When ZnIn2SiO6 (R-3) is calculated with PET-OMat-S+D3(BJ) (machine-learned potential), the frequency of the lowest Γ-point optical mode (negative values denote imaginary frequencies) is 115.8 1/cm, the average lattice thermal conductivity at 300 K is 3.350 W/m·K, the lattice contribution to the thermal conductivity normal to the c axis at 300 K is 3.141 W/m·K, the phonon thermal conductivity along the c-axis at 300 K is 3.770 W/m·K and the average lattice thermal conductivity of the isotopically pure crystal at 300 K is 3.358 W/m·K.
We ran MS-PBEl on Be2CdSe4Zn (R3m) and found that its effective mass of electrons is 0.17 m_e.
When ordered W0.5Mo0.5O3 (R3m) is calculated with hybrid DFT (HSE06), the average volume per atom is 14.0 Å^3/atom.
When BaLa2SnO6 (R3) (+3% uniaxial strain along [0001], other dimensions held) is calculated with hybrid DFT (HSE06), the calculated smallest direct gap is 4.861 eV.
When O2PbV (R-3m) (under uniaxial strain of -2% in the [11-20] direction) is calculated with DFT (r2SCAN), the largest local spin magnetic moment μ_spin is 1.587 μB.
We ran DFT (r2SCAN) on Ca5O6Sr (C2/m) and found that its shortest center-to-vertex distance in the Sr coordination polyhedron is 2.494 angstrom and its distance from strontium to the furthest atom in its first coordination sphere is 2.501 angstrom.
When BiCuMg (C2/m) is calculated with PET-OMat-S (machine-learned potential), the average volume per atom is 24.1 Å^3/atom.
We ran OFR2 on anti-CdI2-type OTi2 (under uniaxial strain of +1% in the [1-100] direction) and found that its density of states within about 0.2 eV of the Fermi energy is 0.340 states/eV per atom, its mean Fermi speed is 4.044 10⁵ m/s, its strain energy E_s is 1.410 meV atom⁻¹ and its stress along the uniaxial loading direction (positive for tension) is 2.866 GPa.